tetragonal Si$_6$MoWCo$_4$ (I4/mmm) | DFT-PBEsol | E$_{form}$ -0.35 eV atom⁻¹
rhombohedral ScLiO$_2$ (R$\bar{3}$m) | DFT-PBEsol | effective mass of electrons 0.56 m₀
MgGaTlSe2Te2 (C2), +1.5% shear strain between [001] and [010] | DFT-HSE06 | frequency of the lowest Γ-point optical mode (negative values denote imaginary frequencies) 52.58 cm-1
monoclinic AlNbO$_4$ (P2$_1$/c), lattice fixed to that of ScNbO$_4$ | AM05 | theoretical E$_g$ 1.66 eV
cubic HfMoCo$_4$ (F$\bar{4}$3m) | DFT-PBEsol | mean density of states in a window of roughly ±0.2 eV centred on E$_F$ 1.621 states/eV per atom | VRH shear modulus G 116.5 GPa | Young's modulus E in the Hill approximation 303.0 GPa | second-order elastic constant C$_{11}$ 380.5 GPa | second-order elastic constant C$_{12}$ 189.6 GPa | second-order elastic constant C$_{44}$ 133.1 GPa
orthorhombic Bi₃AlGa₂ (No. 25), cell parameters taken from Ga₂AlSb₃ | DFT (LDA) | mean density of states in a window of roughly ±0.4 eV centred on E$_F$ 0.068 states/eV per atom
hexagonal Sc$_3$In$_4$Si$_2$ (P$\bar{6}$2m) | DFT (LDA) | E$_{form}$ -0.35 eV atom⁻¹
rhombohedral Tl$_2$Ga$_2$AlAs$_5$ (R3m) | mTASK | theoretical E$_g$ 0.00 eV
tetragonal InPO$_4$ (I4$_1$/amd) | DFT-r2SCAN (remark: without LO-TO splitting) | highest optical phonon frequency at Γ 1055 cm-1
tetragonal BeMg$_3$Se$_4$ (I$\bar{4}$2m) | DFT-PBEsol | incompressibility 54 GPa
černýite (Cu$_2$CdSnS$_4$), uniaxial strain ∥ [100]: +1.2% | DFT-r2SCAN | frequency of the lowest Γ-point optical mode (negative values denote imaginary frequencies) 59.89 cm-1
rhombohedral In$_4$Te$_2$SeS (R3m) | r2SCAN+rVV10 | E$_{form}$ -0.54 eV atom⁻¹